Calculated properties

Na5WSbSe2S6 (No. 82) (ion: Na, by: vacancy, directions: 1) was studied in r2SCAN (on a learned potential's structures, which DFT didn't relax again where its forces were small, with any size correction from that potential's own relaxations), where its diffusion barrier of sodium vacancies along the easiest route equals 0.17 eV.